Computed values

Formula, Symmetry, Case, Method, Remark, Principal ¹¹⁹Sn hyperfine value (smallest in size) [MHz], Principal ¹¹⁹Sn hyperfine value (middle in size) [MHz], Principal ¹¹⁹Sn hyperfine value (largest in size) [MHz]
rutile O2Sn, P42/mnm, "F–Al defect pair (F_{O}–Al_{Sn}), charge +1, spin 1/2, about Cs symmetry, nucleus: Sn with 6 O at 2.05 to 2.11 Å, 4.62 Å from the atom with the most spin, mean of 2 alike", HSE06, the isotropic part lacks core polarization, 25.9, 31.2, 31.4